Simulation summary

Formula; Symmetry; Case; Theory; Result
monoclinic hafnia; P21/c; S_O–Y_Hf, charge +1, on the O site with 3 Hf at 2.04 to 2.14 Å, atom: Y with 6 O at 2.12 to 2.32 Å and 1 S at 2.71 Å, part of the defect; DFT (r2SCAN); Bader charge of Y (ground state) 2.20 e
cubic yttria; Ia-3; Al_Y–N_O, charge +3, on the Y site with 6 O at 2.25 to 2.33 Å, atom: Y with 5 O at 2.15 to 2.31 Å and 1 N at 2.65 Å, 2.4 Å from the defect; DFT (r2SCAN); "Bader charge of Y (ground state) 2.17 e; change in the Bader charge of Y (from the perfect crystal) -0.03 e"